DFT results

Q: What does HSE06 hybrid DFT give for the complex formed by a lanthanum vacancy and fluorine on the oxygen site in hexagonal lanthanum oxide (charge -3, spin 1/2, on the O site with 4 La at a mean 2.39 Å, about Cs symmetry, nucleus: La with 7 O at 2.31 to 2.72 Å, 3.96 Å from the atom with the most spin, mean of 2 alike) (remark: hardly checked against measurements for such a metal; the orbital term is left out, and may be large; the isotropic part lacks core polarization)?
A: The isotropic part of the ¹³⁹La hyperfine tensor is 17.0 MHz and the anisotropic ¹³⁹La hyperfine coupling constant b (A∥ = a + 2b) is 0.27 MHz.